Calculated properties

When the reaction Al(hfac)I* → Al(hfac)* + I* on Al/Cu-terminated θ-CuAl2(101) (hfac: hexafluoroacetylacetonate) is calculated with rev-vdW-DF2 (remark: this method missed its lab check), the activation energy (E_a) relative to the adsorbed reactant state is 0.31 eV. We ran r²SCAN+rVV10//rev-vdW-DF2 on the reaction Rh(C2H4)2(acac)* → Rh(C2H4)(acac)* + C2H4* on Rh(211) precovered with 7.9 O per nm² (1.78 nm² cell, acac: acetylacetonate) (remark: the same calculation in rev-vdW-DF2 missed its lab check on clean surfaces' barriers; the surface itself rearranges; DFT didn't follow the whole path; the slab's lower magnetic state isn't used) and found that its activation energy (E_a) relative to the adsorbed reactant state is 0.94 eV. We ran rev-vdW-DF2 on the decomposition of SiBrCl* into SiCl* and Br* over the Mo/Si-terminated (110) facet of MoSi2 in its tetragonal phase (remark: this method missed its lab check) and found that its activation energy (E_a) relative to the adsorbed reactant state is 0.07 eV. When dissociation of Al(N(CH3)2)2* into Al(N(CH3)2)* and N(CH3)2* on Al-terminated NiAl(100) is calculated with optB88-vdW//rev-vdW-DF2 (remark: the same calculation in rev-vdW-DF2 missed its lab check), the activation energy (E_a) relative to the adsorbed reactant state is 0.84 eV.